Simulation summary

Calculations on Rh2Ni3 in No. 71 with r²SCAN yield a net magnetic moment μ of 0.9 μ_B/atom.

Calculations on Cd3Hg2S4Se in No. 119 with LDA (remark: doubtful: it includes the strain energy of another functional's geometry) yield a formation energy per atom of -0.5 eV/atom.